compound  symmetry  case  functional  remark  result
(010)-oriented Sn8Ge15ReO48 surface  P1, no. 1  -  r2SCAN  perhaps lowered by a distortion  surface energy 0.86 J/m2
Ta-Nb-Pt compound Ta2NbPt3  Pmma, no. 51  (111) slab  r2SCAN  -  surface energy 2.52 J/m2
CsPI3  P21/c, no. 14  -  G0W0 from r2SCAN (with r2SCAN's spin-orbit coupling added)  -  theoretical least direct gap by G0W0 with spin-orbit coupling 3.29 eV; theoretical excess of the least direct gap over the band gap by G0W0 with spin-orbit coupling 0.15 eV
(11-20)-oriented ZnAlSbTe surface  R3m, no. 160  against: water  r2SCAN+rVV10  -  semilocal ionisation energy 5.02 eV; semilocal electron affinity 3.42 eV
Ag4SiO4  P42/n, no. 86  -  a fit to the RPA's screening (on r2SCAN's bands)  -  inverse range of the screening 1.36 Å⁻¹
(100)-oriented FeSi-type CoSi surface  -  -  BEEF-vdW, on RPBE's structures  -  adsorption energy of H by BEEF-vdW -0.04 eV; adsorption energy of CO by BEEF-vdW -1.77 eV; adsorption energy of H less that of CO by BEEF-vdW 1.73 eV
CaVSi2O6  C2/c, no. 15  point defect Va_O (q = 0), O-rich limit  r2SCAN+U  -  defect formation energy 5.97 eV
Sc-Ag-Al compound Sc2AgAl  P4/mmm, no. 123  -  r2SCAN+rVV10  -  energy of formation -0.37 eV/atom
CsGeIO6  P312, no. 149  -  HSE06  -  theoretical least direct gap 4.85 eV; theoretical band gap with spin-orbit coupling 4.67 eV; density 4.70 g/cm³; energy above competing phases 24 meV/atom
Sc3Te  Cmcm  (010) surface  r2SCAN+rVV10  -  work function 3.79 eV
Ta-Ga compound Ta6Ga5  P63/mmc, no. 194  -  r2SCAN  -  energy of formation -0.26 eV/atom
InAsO3  Pnma, no. 62  ion: Cu, by: interstitial, directions: 1  HSE06 (on a learned potential's structures, which DFT didn't relax again where its forces were small, with any size correction from that potential's own relaxations, and in HSE06's lattice)  -  migration barrier for interstitial Cu along the easiest path, by HSE06 0.747 eV
Ti4FeSb2 (titanium iron antimonide)  I4/mcm, no. 140  -  r2SCAN  -  largest atomic moment 1.75 μB; magnetisation 0.00 T; size of the spin polarisation at Fermi level 0.00 %; lead of parallel spins over the best other order -31 meV per magnetic atom
Cu2BeGeTe4  I-4, no. 82  point defect Vac_Te (q = 0)  r2SCAN+rVV10  -  change of the net moment by a vacancy 0.00 μB
Tb5Se6 (terbium selenide)  C2/m, no. 12  point defect Vac_Se (q = 0), Se-rich limit  r2SCAN+rVV10  -  defect formation energy 4.80 eV
Ca32Ti7NbN32 (calcium titanium niobium nitride)  P1, no. 1  -  r2SCANh  -  theoretical band gap 0.63 eV